Calculated properties

[r²SCAN] cubic BAs (F-43m), W_B: minimum W–B interatomic distance in charge state -2 = 2.12 Å, distance of the W atom from the lattice site, charge -2 = 2.07 Å